HSE06 predicts that carbon on the silicon site complexed with a silicon-site vacancy in 4H-SiC (in its lowest form at each charge) (remark: the spin is unsure; not checked against measurements) has a charge-state transition level (2-/-) referenced to the VBM of 2.34 eV, a d(E_T − E_V)/dp, -1/-2 level of 5 meV/GPa and a pressure coefficient of E_C − ε(-1/-2) of -3 meV/GPa.